crystal  space group  measured  method  formation energy [eV per atom]
Mg2CoH5  C2/m  Mg2CoH5 (P4/nmm): formation enthalpy -215 kJ/mol  r²SCAN  -0.29
YBe2F7  Imma  -  GGA-PBE  -3.53